Simulation summary

r²SCAN+rVV10 run on Mo₄SSe₃Te₄ in P3m1 finished: a = 3.403 Å, c-axis lattice parameter = 27.07 Å
PBEsol run on HfTi₄S₅Se₅ in P3m1, As_{S} center (site 3 of 5), 20% As doping finished: D(E) averaged from about 0.4 eV below to about 0.4 eV above EF = 0.338 states/eV per atom
PET-OMAD-S (machine-learned potential) run on LuCuNI(112̄0) in P3m1, 3.7 Å thick film finished: surface formation energy = 0.56 J/m2
rSCAN run on ordered Ga₀.₅Al₀.₅N(112̄0) in R3m, 7.9 Å thick film finished: electron affinity = 3.72 eV
rSCAN run on NbP in I41md, (110) surface, 5.9 Å film (remark: doubtful: it includes the strain energy of another functional's geometry) finished: surface formation energy = 2.26 J/m2
PBEsol run on SnSi₅(112̄0) in P3m1, hydrogen-terminated film, 6.0 Å thick finished: electron affinity = 3.43 eV
r²SCAN+rVV10 run on Cs₂TlFeF₆ in Fm3̄m finished: largest atomic spin magnetic moment = 4.240 Bohr magnetons
PBEsol run on β-CsCrCl₃(010), 10.7 Å thick film (remark: not the ground state) finished: vacuum work function = 3.59 eV
PBE run on B2 AlRu(110) in Pm3̄m, 4.2 Å thick film (remark: doubtful: it includes the strain energy of another functional's geometry) finished: surface formation energy = 2.32 J/m2
HSE06@PBE run on WSSe, S_{W}× center in a sheet, periodic cell with 36 atoms (remark: doubtful) finished: electron affinity = 4.81 eV
PBE run on LaAgO₂ in R3̄m, Ce_{La} center, substitution level 1/7 finished: net spin magnetic moment per cell = 0.930 Bohr magnetons, largest atomic spin magnetic moment = 0.797 Bohr magnetons
PBEsol run on Hf2ZrSi3N8 in P1 finished: formation enthalpy = -1.22 eV per atom
PBE+D3(BJ) run on ordered WS₁.₂₅Se₀.₇₅ in Cm finished: a = 12.87 Å, unit-cell edge length b = 6.403 Å, c-axis lattice parameter = 5.544 Å, ρ = 8.599 g/cm3, average nearest-neighbor distance ⟨dNN⟩ = 2.438 Å, angle between the a and c axes of the conventional cell = 106.7 °
HSEsol run on GeBiSbSe4 in R3m, sheet, 2 layers (remark: doubtful: the step to a band edge, which was taken from another method's bands, may not hold here) finished: vacuum work function = 6.24 eV
rev-vdW-DF2 run on WMoSe4 in P-6m2, neutral H interstitial, 24-atom cell finished: maximum host-atom displacement = 0.084 Å
PBE+D3(BJ) run on WPI in P6₃mc, 2D slab, 1 ML finished: energy of cleavage = 1.29 J/m2
revPBE run on MgPbSSe in R3m, (11-20) surface, 8.1 Å film finished: calculated Eg = 2.00 eV
r²SCAN run on ordered Hf₀.₅Ti₀.₅O₂(100) in Pmma, 3.9 Å thick film finished: surface formation energy = 0.88 J/m2
SevenNet-0 (machine-learned potential) run on Co3NiB2 in Fmm2 finished: lowest zone-center optical phonon frequency (negative if imaginary) = -198.8 1/cm
LDA run on MgZn₂O₃ in P2₁, V_{O}× center (site 2 of 3), relative to the pure elements, supercell of 24 atoms finished: formation energy E_f = 5.47 eV
PBE+D3(BJ)+SOC run on LiAuO(100) in I4/mmm, 4.6 Å thick film (remark: doubtful: it includes the strain energy of another functional's geometry) finished: surface formation energy = 1.82 J/m2
HSE06@PBE run on InGaAlAs₃(010) in Imm2, 4.1 Å thick film finished: ionisation energy = 5.59 eV
PBEsol run on TiH2, (111) film, about 10 Å thick finished: calculated Eg = 0.00 eV
LDA run on W2MoSi6 in Immm, (001) surface, 19.4 Å film finished: D(E) averaged from about 0.2 eV below to about 0.2 eV above EF = 0.345 states/eV per atom
r²SCAN run on WGe₂(100) in I4/mmm, 11.6 Å thick film finished: D(E) averaged from about 0.2 eV below to about 0.2 eV above EF = 0.483 states/eV per atom
r²SCAN run on W₂Mo₂SeTe₇ in Pm, V_{W}× center (next to 2 Se, 4 Te and 2 W), periodic cell with 24 atoms finished: D(E) averaged from about 0.4 eV below to about 0.4 eV above EF = 0.425 states/eV per atom
PBEsol run on hcp Cu in P63/mmc, (0001) surface, 8.2 Å film finished: average nearest-neighbor distance ⟨dNN⟩ = 2.519 Å, slab thickness between the outermost nuclei = 6.160 Å, minimum interatomic distance = 2.519 Å
r²SCAN run on ordered Sc₀.₇₅Al₀.₂₅N in Cmmm, V_{Al}× center, relative to the pure elements, supercell of 32 atoms (remark: doubtful) finished: formation energy E_f = 8.03 eV
MACE-MPA-0 (machine-learned potential) run on Pb₅SSe₂Te₂ in R3m finished: formation enthalpy = -0.50 eV per atom
LAK run on ordered In₀.₅Al₀.₅N(112̄0) in R3m, 6.6 Å thick film finished: ionisation energy = 5.48 eV
r²SCAN+rVV10 run on HfZrS₂Se₂ in P3m1, Br_{Se} center (next to 3 Hf), substitution level 1/8 (remark: doubtful) finished: net spin magnetic moment per cell = 0.011 Bohr magnetons, largest atomic spin magnetic moment = 0.001 Bohr magnetons
PBEsol run on SiSe₂, 2D slab finished: electron affinity = 3.34 eV